When WMo₅N₃ [#156] is calculated with MACE-MPA-0 (machine-learned potential), the modulus of rigidity (Hill average) is 77.90 GPa, the Hill-averaged Young's modulus is 216.5 GPa, the single-crystal elastic constant C11 is 414.9 GPa, the single-crystal elastic constant C12 is 251.2 GPa, the single-crystal elastic constant C13 is 282.9 GPa and the single-crystal elastic constant C33 is 518.5 GPa.